crystal; system; method; remark; reactive adsorption energy from the gas (negative if exothermic) [eV]
F2 adsorbed on α-quartz SiO2(0001) with 9.7 × 10¹⁴ geminal silanols per cm²; coverage 0.70 per nm², reacted: split into OHF (with OH from the surface, unbound) and F (on Si), 1 F-F bond opened; r²SCAN+rVV10; "this method missed its lab check; other products may be lower"; -1.86
BuOH adsorbed on bare θ-TaN(0001), ending in Ta; coverage 1.12 per nm², reacted: split into C4H9O (on Ta) and H (on Ta), 1 O-H bond opened; rev-vdW-DF2; "the same calculation in r2SCAN+rVV10 missed its lab check; the surface is metastable, as it has a lower form; other products may be lower"; -3.66